Simulation summary

[r2SCAN] Co2Pt (C2/m), spins ferromagnetic (remark: doubtful: it includes the strain energy of another functional's geometry): ΔHf = -0.07 eV per atom
[r2SCAN] monoclinic GeCu2O4 (C2/c), biaxially strained by -1.5% in the (110) plane: atomic volume = 10.6 A^3/atom
[AM05] LaFe2Sn (P63/mmc): net magnetic moment μ = 0.84 μB per atom
[PBEsol] rhombohedral Cs3K3As2 (R-3m): ΔHf = -0.16 eV per atom
[PBEsol+DMFT] Ti2ZrMoSe8 (C2/m): calculated band-gap energy = 0.00 eV
[LDA] triclinic C6H8N10O10 (P-1), at 3 GPa: calculated minimum direct band gap = 2.292 eV
[r2SCAN] monoclinic ZrTi2VC4 (C2/m): atomic volume = 10.6 A^3/atom
[PBEsol] rhombohedral TiV2CrN4 (R3m): calculated band-gap energy = 0.00 eV